First-principles data

Crystal  Symmetry  System  Method  Remark  Result
gas-phase dissociative ionization e⁻ + Si(allyl)Me3 → SiMe3⁺ + allyl + 2 e⁻  -  -  PBE0-D3(BJ)//ωB97X-D3(BJ)  not checked against measurements  thermochemical threshold Eth(0 K) 9.31 eV
W  Im-3m, No. 229  in tension along [221], other stresses relaxed  DFT-r2SCAN  -  lateral strain normal to both the tensile axis and [1-10] at 30% elongation -9.8 %
Cu/Cu(111), single adatom at an A-type step with alternating Cu and Sn edge atoms  -  -  transition-state theory on PBEsol with r2SCAN+rVV10's prefactor  the same calculation in r2SCAN+rVV10 missed its lab check on barriers; the adatom is metastable, as it's lower once it enters or rearranges the surface; the added element's arrangement is assumed  hop-over (roll-over) step-descent rate per path at 25 °C 76 s⁻¹; hop-over (roll-over) step-descent rate per path at 100 °C 10000 s⁻¹; hop-over (roll-over) step-descent rate per path at 250 °C 2.7e+06 s⁻¹; hop-over (roll-over) step-descent rate per path at 400 °C 5.8e+07 s⁻¹
H interstitial in amorphous In-Ga-O (In:Ga = 3:1)  -  -  HSE06 (relaxed in HSE06)  a learned potential made the glass; not checked against measurements; the RPA puts such levels lower in energy  (+1/-1) transition level standard deviation over samples (most stable site per charge, only hydride configurations in the -1 state) 0.14 eV
isolated Cu adatom on a pseudomorphic Mo monolayer on Ru(0001)  -  -  RPBE  not checked against measurements; the added element's arrangement is assumed  hopping barrier along the easiest diffusion direction 0.078 eV
splitting of adsorbed Al(CH3CH(CH2)CH3)2F into surface-bound Al(CH3CH(CH2)CH3)2 and one fluorine adatom on the aluminum-terminated (110) face of Al3Ta  -  -  harmonic transition-state theory on rev-vdW-DF2  this method missed its lab check on barriers  200 °C forward rate constant, log10(k/s⁻¹) 6.9; 300 °C forward rate constant, log10(k/s⁻¹) 8.1; 400 °C forward rate constant, log10(k/s⁻¹) 8.9; log10 of the reverse rate constant in s⁻¹ at 300 °C, per site at unit coverages 12.9; log10 of the reaction probability per incident gas molecule at 300 °C 0.0
Ta(CH3)2(NH3)Cl2* → Ta(CH3)2(NH2)Cl2* + H* on the N-terminated ε-TaN(10-11) surface  -  -  rev-vdW-DF2  further bonds break past the saddle  length of the breaking N-H bond in the transition state 1.52 Å; magnitude of the imaginary vibrational wavenumber at the saddle point, slab kept rigid 906 1/cm; q_ads(TS), net Bader charge -0.16 e; ΔZPE‡ (forward) -0.19 eV
gas-phase electron-impact dissociative ionization WH2F3 + e⁻ → H⁺ + WHF3 + 2e⁻  -  -  CCSD(T)//ωB97X-D3(BJ)  not checked against measurements  thermochemical threshold Eth(0 K) 15.74 eV
non-crystalline In–Ga–Zn oxide with [In]:[Ga]:[Zn] = 4:2:3  -  Zn atom (bonded to 3 O; to 4 O without the defect; 1.92 Å from the defect) at an O vacancy (charge 0; the missing O was bonded to 1 In, 1 Ga and 2 Zn; nearest metals Ga at 1.7 Å, Zn at 1.9 Å, Zn at 2.0 Å, In at 2.9 Å and Ga at 3.2 Å)  DFT-r2SCAN  such values missed their lab check; a learned potential made the glass  electric quadrupole interaction constant C_Q(⁶⁷Zn) 27.4 MHz; EFG asymmetry parameter η 0.48
non-crystalline In–Ga–Zn oxide with [In]:[Ga]:[Zn] = 5:1:6  -  Zn atom (bonded to 4 O; 3.50 Å from the defect) at an O vacancy (charge 0; the missing O was bonded to 1 In, 1 Ga and 2 Zn; nearest metals Ga at 1.7 Å, In at 1.8 Å, Zn at 1.9 Å, Zn at 2.8 Å and Zn at 2.9 Å)  LAK on r2SCAN geometries  such values missed their lab check; a learned potential made the glass  electric quadrupole interaction constant C_Q(⁶⁷Zn) 9.5 MHz
rock-salt MgO  -  Li_i defect, charge +1  DFT-r2SCAN  -  isotropic on-site force constant of Li 14.6 eV/Å²
restructured bare (010)-oriented beta-Ga2O3 surface after exchanging 0.7 × 10¹⁴ O atoms/cm² for 2 Br apiece  -  reaction O(surface) + Br2(g) → 2 Br(surface) + 1/2 O2(g), 1.37 nm² cell  rev-vdW-DF2//r2SCAN+rVV10  not checked against measurements; a rebuilt layer, which a real surface needn't reach  mean reaction energy between zero coverage and this coverage -1.40 eV
gas-phase dissociative electron attachment e⁻ + Ta(vinyl)F4 → TaF4 + C2H3⁻  -  -  B2GP-PLYP-D3(BJ)//ωB97X-D3(BJ)  not checked against measurements  thermochemical threshold Eth(0 K) 2.88 eV
nitrided SiO2 on Si(001)  -  Si dangling bond (backed by three Si, a centre of the Pb family) (charge 0; spin moment 1 μB; 1.0 Å into the Si from the interface; nearest its centre are Si at 0.0 Å, Si at 2.3 Å and Si at 2.4 Å) in a stack  PBEsol on HSE06 geometries  atoms' shifts narrowly missed their lab check; one small model of the interface  initial-state Si 2p binding energy shift due to the defect, for a single atom 3.5 Å from the defect centre -0.01 eV; initial-state O 1s binding energy shift due to the defect, for a single atom 3.5 Å from the defect centre -0.04 eV; initial-state N 1s binding energy shift due to the defect, for a single atom 3.6 Å from the defect centre 0.03 eV; initial-state Si 2p binding energy shift due to the defect, for a single atom 3.6 Å from the defect centre 0.00 eV; mean initial-state Si 2p core-level shift (CLS) in binding energy due to the defect for 2 atoms at 3.8 Å from its centre 0.01 eV; mean initial-state Si 2p core-level shift (CLS) in binding energy due to the defect for 3 atoms at 3.9 Å from its centre 0.00 eV
1T-Nb2CS2  -  r2SCAN structure  LAK + Boltzmann transport with a constant relaxation time  the same calculation in r2SCAN missed its lab check on Hall coefficients for a constant mean free path; without dispersion, so weakly bound layers or chains may lie too far apart; so anisotropic that a polycrystal's value can lie far from the mean; numerically unsure, as it hardly conducts in one direction  ordinary RH at 295 K (H ∥ a, low-field limit, negative if electron-like) 0.026 ×10⁻¹⁰ m³/C; low-field ordinary RH (295 K, H ∥ c) -2.10 ×10⁻¹⁰ m³/C; low-field ordinary Hall constant at 295 K, averaged over field directions (positive if hole-like) -0.682 ×10⁻¹⁰ m³/C
parallel-stacked 4-layer MoSe2 with an AbA BcB AbA BcB sequence  -  sites lettered from the bottom, anions in capitals, in an applied vertical field D/ε0, positive upward, atoms held fixed  DFT (LDA)  not checked against measurements  calculated energy band gap for an external field strength of 2 V/nm 0.731 eV
wurtzite AlN with Ca on 8.33% of the cation sites and Ti on 8.33% of the cation sites  -  stress-free, one quasi-random Al40Ca4Ti4N48 cell, uniform polarization reversal through the layered hexagonal structure  r2SCAN+rVV10  -  mean anion–cation relative displacement 1.154 Å; path-averaged Z* per anion -3.01 e
a-InGaZnO4 model prepared by cooling at 270 K/ps  -  O atom (neighbours Ga at 1.93 Å (which has 4 O), Ga at 2.00 Å (6 O), In at 2.23 Å (5 O), In at 2.55 Å (5 O); 2.48 Å from the defect) at an O vacancy (charge 0; the missing O was bonded to 1 In, 1 Ga and 2 Zn; nearest metals Zn at 1.8 Å, Ga at 1.9 Å, In at 2.0 Å, Zn at 2.5 Å and Zn at 3.7 Å), 1 eV broadening, energy scale calibrated to ZnO's measured peak  r2SCAN with a full core hole  not checked against measurements; a learned potential made the glass  O K-edge XANES peak height (absolute cross section, peak 1 of 3) 0.70 Mb; σ_abs at O K-edge peak 2 of 3 0.84 Mb; peak absorption cross section σ_peak at the oxygen K edge (3rd peak out of 3) 0.77 Mb
TiN(100) (clean surface)  -  reaction Ru(tmm)(CO)3 → Ru(tmm)(CO)2* + CO* (Ru(tmm)(CO)3 = tricarbonyl(trimethylenemethane)ruthenium) at a full inhibitor layer of pivalic acid (bound by tBuCOOH → C5H9O2* + ½ H2; 3.9 per nm²), 1.78 nm² cell, gas at 10 Pa  transition-state theory on r2SCAN+rVV10  not checked against measurements; from a constrained structure, not a true saddle; the reference layer relaxed to a lower form; with estimated vibrations  log10 of the reactive uptake coefficient at 250 °C -59.1
amorphous Y2O3 on an amorphous SiO2 substrate  -  O atom (bonded to 2 Si at 1.61 to 1.63 Å with an angle of 121°; 5.8 Å into the amorphous SiO2 from the interface) in a stack  r2SCAN ΔSCF on HSE06 geometries  atoms' shifts narrowly missed their lab check; one small model of the interface; includes this model's interface dipole  O 1s XPS peak shift towards higher binding energy from the average position inside the amorphous Y2O3 3.28 eV
bare amorphous Al2O3 substrate  -  Cl atom (bonded to Al of the surface) of reacted HCl (split into Cl (on Al) and H (on O)), coverage 0.90 per nm²  HSE06 ΔSCF on r2SCAN+rVV10 geometries  not checked against measurements; one small patch, and a learned potential made the glass; other products may be lower  Cl 2p3/2 binding energy minus that of Cl bonded to H in gaseous HCl -3.01 eV
the gas-phase reaction GaCl(NH2)2 → GaCl(NH2) + NH2  -  -  a collision-limit estimate on CCSD(T)//PBE0-D3(BJ)  not checked against measurements  upper-limit estimate of log10(k∞ / s⁻¹) at T = 200 °C -22.8; upper-limit estimate of log10(k∞ / s⁻¹) at T = 300 °C -15.7; upper-limit estimate of log10(k∞ / s⁻¹) at T = 400 °C -10.7
gas-phase dissociative ionization e⁻ + Si(OH)2(OMe)2 → Si(OH)(OMe)2⁺ + OH + 2 e⁻  -  -  B2GP-PLYP-D3(BJ)//ωB97X-D3(BJ)  not checked against measurements  thermochemical threshold Eth(0 K) 12.02 eV
gaseous IrO2I  -  name: iododioxoiridium  ωB97M-V//ωB97X-D3(BJ)  -  I 5p contribution to the orbital from which the electron is removed in vertical ionisation 78 %; Ir 5d contribution to the orbital from which the electron is removed in vertical ionisation 16 %; O 2p contribution to the orbital from which the electron is removed in vertical ionisation 5 %; rms radius of the orbital vacated by ionization without geometry relaxation 1.8 Å